| compound | symmetry | functional | magnetic moment [μB per atom] |
|---|---|---|---|
| SrAgP | P63/mmc | GGA-PBE | 0.00 |
| CsVTeO6 | No. 46 | r²SCAN | 0.00 |
| Si3N4 | No. 10 | r²SCAN | 0.00 |
| Rb2TlAuS2 | No. 5 | r2SCAN+rVV10 | 0.00 |
| Eu4I5Br3 | No. 6 | r2SCAN+rVV10 | 2.33 |
| Fe4Co2B3 | No. 140 | r²SCAN | 1.35 |
| K2Ag3InTe4 | No. 132 | HSEsol | 0.00 |
| Nb2Ni21Be6 | No. 225 | r²SCAN | 0.00 |
| YPtIn4 | Cmcm | r²SCAN | 0.00 |
| RbCuSb2Se2S2 | No. 63 | r2SCAN+rVV10 | 0.00 |
| Li2Mn2(SO4)3 | No. 8 | r2SCAN+U | 0.00 |
| BaCdSi | I41md | r²SCAN | 0.00 |